Simulation summary

Ba2Au5Al5 [Amm2]; r²SCAN; unscreened plasma energy of free electrons: 3.03 eV; least unscreened plasma energy over polarisations: 2.84 eV; lowest plasmon: 10.62 eV; plasmonic quality −ε1/ε2 at 633 nm: 0.09; sunlight absorbed by an opaque piece: 42 %; daylight through a 10 nm film: 23 %
HfNbMo [I4mm]; r²SCAN; unscreened plasma energy of free electrons: 5.35 eV; least unscreened plasma energy over polarisations: 3.87 eV; lowest plasmon: 13.31 eV; sunlight absorbed by an opaque piece: 38 %; daylight through a 10 nm film: 16 %; width of hyperbolic range: 0.00 eV
Bi4SnBa2 [I4/mmm]; r²SCAN+rVV10; unscreened plasma energy of free electrons: 5.55 eV; least unscreened plasma energy over polarisations: 3.33 eV; lowest plasmon: 10.37 eV; plasmonic quality −ε1/ε2 at 633 nm: 1.2; sunlight absorbed by an opaque piece: 27 %; daylight through a 10 nm film: 40 %
Au2Tm [I4/mmm]; r²SCAN; unscreened plasma energy of free electrons: 5.18 eV; least unscreened plasma energy over polarisations: 5.13 eV; lowest plasmon: 11.28 eV; sunlight absorbed by an opaque piece: 47 %; daylight through a 10 nm film: 23 %; width of hyperbolic range: 0.00 eV
PtSrSb [P-6m2]; r²SCAN+rVV10; unscreened plasma energy of free electrons: 4.53 eV; least unscreened plasma energy over polarisations: 0.92 eV; lowest plasmon: 3.30 eV; width of clear window above plasmon: 0.00 eV; plasmonic quality −ε1/ε2 at 633 nm: 0.77; sunlight absorbed by an opaque piece: 50 %
La6Ru2Ag [C2/m]; r²SCAN; unscreened plasma energy of free electrons: 2.41 eV; least unscreened plasma energy over polarisations: 2.16 eV; lowest plasmon: 12.21 eV; sunlight absorbed by an opaque piece: 41 %; daylight through a 10 nm film: 20 %; width of hyperbolic range: 0.00 eV
Sc2LaO4 [Fd-3m]; r²SCAN; unscreened plasma energy of free electrons: 3.02 eV; lowest plasmon: 1.50 eV; width of clear window above plasmon: 3.74 eV; sunlight absorbed by an opaque piece: 71 %; daylight through a 10 nm film: 94 %; mean interband ε2 from 800 to 2500 nm: 1.0
Ni13Dy4C4 [Cmmm]; r²SCAN; unscreened plasma energy of free electrons: 2.11 eV; least unscreened plasma energy over polarisations: 1.88 eV; lowest plasmon: 13.98 eV; plasmonic quality −ε1/ε2 at 633 nm: 0.06; sunlight absorbed by an opaque piece: 44 %; daylight through a 10 nm film: 27 %
Rh2B [Fdd2]; r²SCAN; unscreened plasma energy of free electrons: 3.18 eV; least unscreened plasma energy over polarisations: 2.86 eV; lowest plasmon: 23.83 eV; plasmonic quality −ε1/ε2 at 633 nm: 0.32; sunlight absorbed by an opaque piece: 37 %; daylight through a 10 nm film: 23 %
Ir2Y3Ge4 [C2/m]; r²SCAN; unscreened plasma energy of free electrons: 2.85 eV; least unscreened plasma energy over polarisations: 2.15 eV; lowest plasmon: 16.47 eV; sunlight absorbed by an opaque piece: 49 %; daylight through a 10 nm film: 28 %; width of hyperbolic range: 0.00 eV
Pd2SrGeSi [P4/nmm]; r²SCAN; unscreened plasma energy of free electrons: 5.07 eV; least unscreened plasma energy over polarisations: 3.25 eV; lowest plasmon: 13.05 eV; plasmonic quality −ε1/ε2 at 633 nm: 1.2; sunlight absorbed by an opaque piece: 30 %; daylight through a 10 nm film: 42 %
GaIrRuTa [I-4m2]; r²SCAN; unscreened plasma energy of free electrons: 4.90 eV; least unscreened plasma energy over polarisations: 1.98 eV; lowest plasmon: 22.69 eV; sunlight absorbed by an opaque piece: 46 %; daylight through a 10 nm film: 19 %; width of hyperbolic range: 1.05 eV
Ga3Sr2Ge [Fmmm]; r²SCAN; unscreened plasma energy of free electrons: 2.31 eV; least unscreened plasma energy over polarisations: 2.03 eV; lowest plasmon: 12.24 eV; sunlight absorbed by an opaque piece: 56 %; daylight through a 10 nm film: 21 %; width of hyperbolic range: 0.04 eV
Ni15NbSi4 [P4/mmm]; r²SCAN; unscreened plasma energy of free electrons: 1.94 eV; least unscreened plasma energy over polarisations: 1.22 eV; lowest plasmon: 19.32 eV; plasmonic quality −ε1/ε2 at 633 nm: 0.28; sunlight absorbed by an opaque piece: 36 %; daylight through a 10 nm film: 17 %
Mg3ZnIn2 [Ibam]; r²SCAN; unscreened plasma energy of free electrons: 6.04 eV; least unscreened plasma energy over polarisations: 4.76 eV; lowest plasmon: 11.43 eV; plasmonic quality −ε1/ε2 at 633 nm: 0.56; sunlight absorbed by an opaque piece: 26 %; daylight through a 10 nm film: 10 %
ScFe2B2 [I4/mmm]; r²SCAN; unscreened plasma energy of free electrons: 4.40 eV; least unscreened plasma energy over polarisations: 4.35 eV; lowest plasmon: 19.81 eV; plasmonic quality −ε1/ε2 at 633 nm: 0.07; sunlight absorbed by an opaque piece: 41 %; daylight through a 10 nm film: 21 %